formula  space group  case  measured  functional  remark  result
wurtzite BN  -  -  BN (hexagonal, P63/mmc): band gap = 6.0 eV (direct)  r2SCANh  -  calculated band gap 6.56 eV
GeHf₂O₆Sn  -  two-dimensional (2D) nanosheet, +0.5% biaxial strain in its plane  -  SCAN  doubtful  ionization energy 6.21 eV
TaW  P2/m  +1% uniaxial strain along [100]  -  DFT-r2SCAN  -  longest distance from Ta to its first shell of neighbours 3.337 Å; mean transverse strain -0.366 %
Al₃GaP₄  Pmm2  -  -  DFT (LDA)  -  density of states within about 0.2 eV of the Fermi level 0.184 states/eV per atom